Calculated properties

With PBE, we obtain for Heusler MgNi2In (+1.5% (001) biaxial strain, out-of-plane dimension fixed) a density of states at the Fermi level of 0.618 states/eV per atom, a Fermi velocity averaged over the Fermi surface of 5.755 10⁵ m/s, a strain energy per atom of 4.224 meV atom⁻¹ and a mean in-plane normal stress in the tension-positive convention of 3.210 GPa. With PBE, we obtain for Ba1 Mn1 Pb1 Sb1 (Imm2, no. 44) (at the lattice parameters of BaMnPbBi) a density of states at the Fermi level of 0.726 states/eV per atom, an electron spin polarization in an energy window around EF of 2.60 % and a largest local spin magnetic moment μ_spin of 3.826 Bohr magnetons. Calculations on zinc-blende Sn0.5Ge0.5 (P = 4.5 GPa) with AM05 yield a density of states at the Fermi level of 0.019 states/eV per atom. With PBE, we obtain for Si3C (R3m) (on the lattice of Ge3C) a density of states at the Fermi level of 0.103 states/eV per atom. With PBE, we obtain for tungsten a density of states at the Fermi level of 0.442 states/eV per atom, a Fermi velocity averaged over the Fermi surface of 8.085 10⁵ m/s, a Voigt–Reuss–Hill shear modulus of 150.1 GPa, a Young's modulus (Voigt–Reuss–Hill average) of 387.3 GPa, an elastic stiffness constant C11 of 518.5 GPa and an elastic stiffness constant C12 of 201.7 GPa. Experiment gives W (Im-3m) a shear modulus of 160 GPa (bcc, polycrystal), a Young's modulus of 390 GPa, a C11 of 513 GPa (single crystal) and a C12 of 205 GPa (cubic, single crystal, 298 K, adiabatic). With PBE, we obtain for Sn2Si3Ge4C (P3m1) (at 2 GPa) (remark: doubtful: the k-mesh, or the interpolation on it, may be too coarse) a density of states at the Fermi level of 0.262 states/eV per atom. Calculations on ZrVC2 (P4/mmm) (+3% biaxial strain in the (001) plane, other dimensions held) with PBEsol yield a density of states at the Fermi level of 0.507 states/eV per atom, a Fermi velocity averaged over the Fermi surface of 3.865 10⁵ m/s, a strain energy per atom of 35.11 meV atom⁻¹ and a mean in-plane normal stress in the tension-positive convention of 16.40 GPa. With LDA, we obtain for TiPtS2Se2 (P2/m) (on the lattice of SnPtS2Se2) a density of states at the Fermi level of 0.395 states/eV per atom. With r2SCAN, we obtain for C1 Hf1 Se1 Zr1 (R3m, no. 160) (remark: doubtful: the smearing may have much effect on the result) a density of states at the Fermi level of 0.245 states/eV per atom. Calculations on rock-salt YSe (Fm-3m) with PBE yield a density of states at the Fermi level of 0.539 states/eV per atom and a Fermi velocity averaged over the Fermi surface of 7.912 10⁵ m/s. With r2SCAN, we obtain for C2 Nb1 Y1 (R-3m, no. 166) a density of states at the Fermi level of 0.151 states/eV per atom and a Fermi velocity averaged over the Fermi surface of 5.493 10⁵ m/s. Calculations on Al7 Mg1 (R-3m, no. 166) (at the lattice parameters of GaAl7) with LDA yield a density of states at the Fermi level of 0.373 states/eV per atom.